Calculations on substitutional Sn on the Si site (Sn_Si) in β-Si3N4 (P63/m) (total magnetization (μB): 1 for q = -1, 0 for q = -2) with DD-r2SCAN (remark: one charge is never the lowest (negative U); it has rearranged away from the named sites) yield a mass-weighted displacement ΔQ between the charge states (-1/-2) of 15.40 amu^½ Å and a largest displacement of an atom between the charge states (-1/-2) of 1.37 Å.
Calculations on the gas-phase dissociative ionization e⁻ + Ge(CH2tBu)Cl3 → GeCl3⁺ + CH2tBu + 2 e⁻ with PBE0-D3(BJ)//ωB97X-D3(BJ) (remark: not checked against measurements) yield a thermochemical threshold energy at 0 K of 11.69 eV.
Calculations on the gas-phase dissociative ionization e⁻ + HfF4(py) → HfF3(py) + F⁺ + 2 e⁻ (py: pyridine) with PBE0-D3(BJ)//ωB97X-D3(BJ) (remark: not checked against measurements) yield a thermochemical threshold energy at 0 K of 23.77 eV.
Calculations on the complex formed by C on the Si site and substitutional P on the Si site (C_Si–P_Si) in 4H-SiC (P63mc) (4H polytype, charge +1, on the Si site with 4 C at 1.88 to 1.89 Å, atom: P with 4 C at 1.81 to 1.87 Å, part of the defect) with PBEsol ΔSCF on r2SCAN geometries (remark: such values missed their lab check, which had only other elements) yield a core-level P 2p binding-energy shift (relative to P on Si's site at charge +1) of -0.02 eV.